Simulation summary

free-standing (-101) slab of monoclinic (P21/c) HfO2 with 8 cation layers, lattice relaxed parallel to the surface, original as-cut areas, both faces bare | r²SCAN+rVV10 (remark: this method missed its lab check) | change from the bulk in the spacing between cation layers 1 and 2 (counted from the surface, mean of both faces) -9.2 % | change from the bulk in the spacing between cation layers 2 and 3 (counted from the surface, mean of both faces) -0.5 % | change from the bulk in the spacing between cation layers 3 and 4 (counted from the surface, mean of both faces) 1.0 % | change from the bulk in the spacing between cation layers 4 and 5 (counted from the surface, mean of both faces) -1.2 %
a free-standing (111) film of 5 cation layers cut from polar orthorhombic (Pca21) Hf0.5Zr0.5O2, polar axis c, Hf and Zr in alternate planes, 1×2 cell, with 1 × (O²⁻ added on the positive face and O²⁻ taken off on the negative face) per 91 Å² cell | r²SCAN+rVV10 (remark: not checked against measurements) | change from the bulk in the spacing between cation layers 1 and 2 (counted from the polarization's positive face) 1.7 % | change from the bulk in the spacing between cation layers 2 and 3 (counted from the polarization's positive face) -0.4 % | change from the bulk in the spacing between cation layers 3 and 4 (counted from the polarization's positive face) 0.0 % | change from the bulk in the spacing between cation layers 4 and 5 (counted from the polarization's positive face) 0.0 %
free-standing (011) slab of monoclinic (P21/c) ZrO2 with 8 cation layers, 1-by-2 cell, both faces clean | r²SCAN+rVV10 (remark: this method missed its lab check) | change from the bulk in the spacing between cation layers 1 and 2 (counted from the surface, mean of both faces) -17.1 % | change from the bulk in the spacing between cation layers 2 and 3 (counted from the surface, mean of both faces) 6.0 % | change from the bulk in the spacing between cation layers 3 and 4 (counted from the surface, mean of both faces) -3.5 % | change from the bulk in the spacing between cation layers 4 and 5 (counted from the surface, mean of both faces) 1.8 %